First-principles data

Ti3In2Se6 (C2/m), (010) surface, 5.3 Å film
functional: DFT-r2SCAN
specific surface energy: 0.6 J/m2

B-V2O5, Ag incorporated on the vanadium sublattice, substitution level 1/8
functional: r2SCAN+SOC
calculated max. energy gap near E_F: 0.821 eV
calculated E_LUMO − E_HOMO: 0.404 eV
measured: undoped V2O5 (Pmmn): band gap 2.23 eV

Ni3Cu3Al2 (R3m), Ag substituting for Cu (next to 4 Al, 1 Cu and 3 Ni), 1 in 12
functional: DFT-HSE06
average DOS within approximately ±0.4 eV of the Fermi level: 0.358 states/eV per atom

Sr2ScAgTe4 (P2/m)
functional: DFT-PBEsol
Debye temperature Θ_D from the average sound velocity: 202.1 K